DFT results

Compound, Space group, Case, Method, Remark, Result
Ga2Nb2Ti, -, "(100) film, thickness ≈ 14 Å, indices referred to the ordered cell, In substituted for the outermost Ga", PBEsol, -, average distance from each atom to its closest neighbor 2.608 angstrom; thickness excluding van der Waals radii 12.98 angstrom; distance from a substituted site to the nearest host atom in the film 2.751 angstrom
In5AlRb4, "I4mm, tetragonal", -, r²SCAN, -, E_f -0.20 eV atom⁻¹
Na2RbCsSeS, "Imm2, orthorhombic", -, LC-ωPBE, -, theoretical band gap Eg 7.86 eV
La8P4Se2S, C2/m, -, PET-OMat-S (machine-learned potential), -, transverse wave speed cT in a polycrystalline solid 2.469 km s⁻¹; θD from elastic constants 266.2 K
AgBa2O4, "I4/mmm, tetragonal", -, r2SCAN-L, -, theoretical band gap Eg 0.00 eV
AuSnSbTe3, P21/m, "(010) surface, 6.4 Å film", vdW-DF2, doubtful: it includes the strain energy of another functional's geometry, surface energy 0.09 J/m^2
BiBa2KO5, "Immm, orthorhombic", "S_O center (next to 1 Bi), 1 of 20 replaced", MACE-MPA-0 (machine-learned potential), -, ΔE_sub 1.83 eV
ScPdGa, Pnma, "(001) surface, 7.5 Å film", r²SCAN, -, average DOS within approximately ±0.2 eV of the Fermi level 0.719 states/eV per atom
CdCa2O3 (0 0 1), "Immm, orthorhombic", 20.0 Å slab, PBEsol, -, ionisation energy 3.48 eV
AgBrCl, Cm, "sheet, 3 layers", rVV10, doubtful, work function φ 6.48 eV
BiAu (10-10), "P63/mmc, hexagonal", 7.9 Å slab, PBEsol, doubtful, average DOS within approximately ±0.2 eV of the Fermi level 0.358 states/eV per atom
Y3NbO7, C2221, -, HSE06, -, theoretical maximum gap around the Fermi energy 4.416 eV; theoretical energy gap between occupied and unoccupied states 4.416 eV
Fe3Ta2La, "P4/mmm, tetragonal", -, r2SCAN+rVV10, -, average DOS within approximately ±0.2 eV of the Fermi level 0.693 states/eV per atom
FeTi6Ge2, "P-62m, hexagonal", -, r²SCAN, -, average DOS within approximately ±0.4 eV of the Fermi level 0.964 states/eV per atom
LaKSSe (11-20), "R3m, rhombohedral", 4.3 Å slab, PBEsol, -, theoretical minimum vertical band gap 2.814 eV
AlNb4SiC2, "P-6m2, hexagonal", "As_Si center, 1 of 4 replaced", PET-OMAD-S (machine-learned potential), -, ΔE_sub -0.16 eV